compound  symmetry  system  method  remark  substitution energy [eV]
WSi₇C₈  Pm  B(C) center (site 2 of 8), substitution level 1/16  MACE-MPA-0 (machine-learned potential)  -  1.64
MgHOF  Pnma  Se(O) center, substitution level 1/8  DFT-PBEsol  -  5.11
orthorhombic ZnSiN2  Pna21  Ge substituting for N (site 2 of 2), 1 in 16  hybrid DFT (HSE06)  -  6.64
stannite-type Cu₂ZnSiTe₄  -  Ge(Zn) center, substitution level 1/4  DFT (r2SCAN)  -  1.89
RbSnBi  P6₃mc  Pb(Sn) center, substitution level 1/8  AM05  doubtful: it includes the strain energy of another functional's geometry  0.10
Sc₃CoIn  P6₃/mmc  Fe(Co) center, substitution level 1/6  SCAN+rVV10  doubtful: it includes the strain energy of another functional's geometry  0.81
CrB-type ZrAl  Cmcm  Hf(Zr) center, substitution level 1/12  r²SCAN+SOC  doubtful: it includes the strain energy of another functional's geometry  0.15
LaY₂In₉  P4/mmm  Sn(In) center (site 3 of 4), substitution level 1/18  r²SCAN+SOC  doubtful: it includes the strain energy of another functional's geometry  0.14
PuZn₂  Fd3̄m  W(Pu) center, substitution level 1/8  DFT (LDA)  doubtful: it includes the strain energy of another functional's geometry  2.06
Ag2Ga3Al6  R-3m  Hg substituting for Ga (site 1 of 2), 1 in 12  PET-OMat-S (machine-learned potential)  -  0.54
Hf₃Sn₂S₂Se₈  P3̄m1  Pb(Sn) center, substitution level 1/6  SevenNet-0+D3(BJ) (machine-learned potential)  -  0.95
LaSAt  R3̄m  As(S) center, substitution level 1/8  MS1  doubtful: it includes the strain energy of another functional's geometry  3.19
w-BN  -  Ga(B) center, substitution level 1/36  DFT-PBEsol  -  4.62
MgY3Zn4  R-3m  Mn substituting for Mg, 1 in 4  DFT-PBEsol  -  1.37
Nb₃Sb₂Te₅  I4̄3m  Bi(Te) center (4-fold site), substitution level 1/20  hybrid DFT (HSE06)  -  1.63
Ti₃AlC₂  P6₃/mmc  S(C) center, substitution level 1/16  DFT (r2SCAN)  -  0.08
Ti8C4N3O  R-3m  Cl substituting for C (site 1 of 2), 1 in 8  DFT (LDA)  doubtful: it includes the strain energy of another functional's geometry  2.38
CsCl-type RhIn  Pm-3m  Bi substituting for In, 1 in 16  r²SCAN+rVV10  -  2.09
chalcopyrite CuInTe₂  -  Sr(In) center, substitution level 1/8  DFT (r2SCAN)  doubtful  -1.33
IrIn6Se2S  P1  Te substituting for Se (5-fold site), 1 in 6  MACE-MPA-0 (machine-learned potential)  -  0.36
In₂GaAs₂Sb  P1  Sn(Ga) center (next to 3 As and 1 Sb), substitution level 1/6  r²SCAN+rVV10+SOC  doubtful: it includes the strain energy of another functional's geometry  0.93
Cu₄Zn₃  R3̄  Al(Zn) center, substitution level 1/12  PET-OMat-S (machine-learned potential)  -  -0.41
TiWCr₂N₂  P4mm  O(N) center (next to 1 Cr, 1 Ti and 4 W), substitution level 1/8  DFT (r2SCAN)  -  -0.68
NbWMo₂Te₈  Pm  As(Te) center (site 7 of 8), substitution level 1/32  r²SCAN+D3(BJ)-ATM  doubtful: it includes the strain energy of another functional's geometry  0.38
Au3CuSn4  P-3m1  Sb substituting for Sn (site 1 of 4), 1 in 24  DFT (r2SCAN)  -  0.18
ScAlO₃ perovskite  Pnma  Li(Al) center, substitution level 1/8  DFT (r2SCAN)  -  7.83
V₄MnAl  P4/mmm  Ti(V) center (next to 4 Al, 1 Mn and 9 V), substitution level 1/16  PET-OMAD-S (machine-learned potential)  doubtful: it relaxed to a cell whose proportions differ from the given one's by over 8%  -0.29
1T-TiTe2  P-3m1  Ir substituting for Ti, 1 in 9  vdW-DF3-opt2  doubtful: it includes the strain energy of another functional's geometry  1.99
RbLiCrO₄  P6₃  Hg(Li) center, substitution level 1/6  r²SCAN+rVV10  -  4.73
Hf₄SnC₂Se  P6̄m2  Cl(Se) center, substitution level 1/4  DFT (r2SCAN)  doubtful  0.66
HfPtAl  P6̄2m  Co(Pt) center (next to 3 Al and 6 Hf), substitution level 1/9  DFT (r2SCAN)  doubtful: it includes the strain energy of another functional's geometry  1.72
ReO₂F₃  P2₁/c  W(Re) center, substitution level 1/8  DFT (LDA)  doubtful: it includes the strain energy of another functional's geometry  -0.11